| Formula | Space group | Method | E<sub>form</sub> [eV atom⁻¹] |
|---|---|---|---|
| CsNaWBr6 | P-31c | r2SCAN+U+rVV10 | -1.15 |
| YbNi<sub>4</sub>Ga | Cmmm | r²SCAN | -0.39 |
| LiCa<sub>2</sub>CuN<sub>2</sub> | P4<sub>2</sub>/mnm | r²SCAN | -0.76 |
| BaAu<sub>2</sub>Al<sub>2</sub> | I4/mmm | r²SCAN | -0.58 |
| C<sub>13</sub>H<sub>14</sub>O<sub>3</sub>S | P-1 | r2SCAN+rVV10 | -0.24 |
| BaHf4N6 | Cmcm | r²SCAN | -1.75 |
| BaMnTcO<sub>6</sub> | P312 | r2SCAN+U | -2.15 |
| DyTiO3Cl | C2/m | r²SCAN | -3.42 |
| AgPd<sub>2</sub>Br<sub>6</sub> | C2/c | r2SCAN+rVV10 | -0.34 |
| In<sub>2</sub>BiSb | P-4m2 | r2SCAN+rVV10 | -0.12 |
| Ca<sub>2</sub>MnPaO<sub>6</sub> | P2<sub>1</sub>/c | r2SCAN+U | -3.25 |
| BaAu2Bi2 | P4/nmm | r2SCAN+rVV10 | -0.56 |
| Mg10AuBi4 | I4/m | r2SCAN+rVV10 | -0.28 |
| HoErAc<sub>2</sub>O<sub>6</sub> | P2<sub>1</sub>/c | r²SCAN | -3.80 |
| CsCeP<sub>4</sub>O<sub>12</sub> | P2<sub>1</sub> | r2SCAN+U | -2.76 |
| AgCuCr4Se8 | F-43m | r²SCAN | -0.67 |